cyclo[CH2CH2CH2CH2CH]* on Al/Ni-terminated NiAl(110) / r2SCAN+rVV10//rev-vdW-DF2 (remark: the same calculation in rev-vdW-DF2 missed its lab check) / formation energy relative to CH4(g) and H2(g) 4.59 eV
atomic Ir adsorbed on Ir(111) precovered with 5.8 CO per nm², in-plane cell area 1.03 nm² / optB88-vdW//rev-vdW-DF2 (remark: the same calculation in rev-vdW-DF2 missed its lab check on clean surfaces) / formation energy with respect to Ir(s) 1.92 eV / ΔΔE_ads vs. clean surface (positive = weaker binding) 0.18 eV